DFT results

RPBE on r²SCAN geometries predicts that Be in solid solution in Ta₂N (ditantalum nitride) (P3̄1m, No. 162) (chemical potentials bounded by the elemental phases or spontaneous vacancy formation, competing compounds not considered) (remark: not checked against measurements) has an equilibrium interstitial diffusion activation energy Q in the Ta-rich limit, measured from its lowest-energy site of 3.63 eV and an equilibrium interstitial diffusion activation energy Q in the N-rich limit, measured from its lowest-energy site of 3.55 eV.
PBEsol on r²SCAN geometries gives Fe in solid solution in TiSi (titanium monosilicide) (Pnma, No. 62) (chemical potentials bounded by the elemental phases or spontaneous vacancy formation, competing compounds not considered) (remark: not checked against measurements) an equilibrium interstitial diffusion activation energy Q in the Ti-rich limit, measured from its lowest-energy site of 3.54 eV and an equilibrium interstitial diffusion activation energy Q in the Si-rich limit, measured from its lowest-energy site of 3.00 eV.
RPBE on r²SCAN geometries predicts that In in solid solution in RuSi (ruthenium monosilicide) (Pm3̄m, No. 221) (chemical potentials bounded by the elemental phases or spontaneous vacancy formation, competing compounds not considered) (remark: not checked against measurements) has an equilibrium interstitial diffusion activation energy Q in the Ru-rich limit, measured from its lowest-energy site of 9.04 eV and an equilibrium interstitial diffusion activation energy Q in the Si-rich limit, measured from its lowest-energy site of 8.57 eV.
optB86b-vdW on r²SCAN geometries gives Mn in solid solution in ZrC (zirconium carbide) (Fm3̄m, No. 225) (chemical potentials bounded by the elemental phases or spontaneous vacancy formation, competing compounds not considered) (remark: not checked against measurements) an equilibrium interstitial diffusion activation energy Q in the Zr-rich limit, measured from its lowest-energy site of 3.59 eV and an equilibrium interstitial diffusion activation energy Q in the C-rich limit, measured from its lowest-energy site of 4.77 eV.
PBEsol on r²SCAN geometries predicts that Pd in solid solution in TaC (tantalum carbide) (Fm3̄m, No. 225) (chemical potentials bounded by the elemental phases or spontaneous vacancy formation, competing compounds not considered) (remark: not checked against measurements) has an equilibrium interstitial diffusion activation energy Q in the Ta-rich limit, measured from its lowest-energy site of 7.43 eV and an equilibrium interstitial diffusion activation energy Q in the C-rich limit, measured from its lowest-energy site of 7.48 eV.
PBEsol on r²SCAN geometries predicts that dissolved Ir in Nb2N (P-31m) (rich limits set by the pure elements or spontaneous vacancies, ignoring other compounds) (remark: not checked against measurements; a lower, disordered structure isn't counted; this route is in doubt) has an equilibrium interstitial diffusion activation energy Q in the Nb-rich limit, measured from its lowest-energy site of 4.01 eV and an equilibrium interstitial diffusion activation energy Q in the N-rich limit, measured from its lowest-energy site of 5.61 eV.
r2SCAN gives Zn in solid solution in V₂N (divanadium nitride) (P3̄1m, No. 162) (chemical potentials bounded by the elemental phases or spontaneous vacancy formation, competing compounds not considered) (remark: not checked against measurements) an equilibrium interstitial diffusion activation energy Q in the V-rich limit, measured from its lowest-energy site of 3.99 eV and an equilibrium interstitial diffusion activation energy Q in the N-rich limit, measured from its lowest-energy site of 5.63 eV.
PBEsol on r²SCAN geometries predicts that Rh in solid solution in WN (tungsten mononitride) (Pm3̄m, No. 221) (chemical potentials bounded by the elemental phases or spontaneous vacancy formation, competing compounds not considered) (remark: not checked against measurements) has an equilibrium interstitial diffusion activation energy Q in the W-rich limit, measured from its lowest-energy site of 5.05 eV and an equilibrium interstitial diffusion activation energy Q in the N-rich limit, measured from its lowest-energy site of 6.14 eV.
PBEsol on r²SCAN geometries gives Sb in solid solution in TiN (titanium nitride) (Fm3̄m, No. 225) (chemical potentials bounded by the elemental phases or spontaneous vacancy formation, competing compounds not considered) (remark: not checked against measurements) an equilibrium interstitial diffusion activation energy Q in the Ti-rich limit, measured from its lowest-energy site of 10.05 eV and an equilibrium interstitial diffusion activation energy Q in the N-rich limit, measured from its lowest-energy site of 12.59 eV.